Computed values

compound & case & method & remark & surface stress along the 7.16 Å cell edge (tensile positive) [N/m] & tension-positive surface stress at right angles to the cell's 7.16 Å side [N/m] & magnitude of the shear component of the surface stress along the 7.16 Å axis [N/m] \\
\hline
free-standing (101) slab of tetragonal (P42/nmc) Hf0.5Zr0.5O2 with 8 cation layers & 3.6 x 3.6 x 5.2 Å reference cell for hkl, interleaved Hf and Zr planes, top and bottom surfaces each with 4 H2O adsorbed per 45 Å² cell & r2SCAN+rVV10 & not checked against measurements & -1.54 & 1.01 & 0.00 \\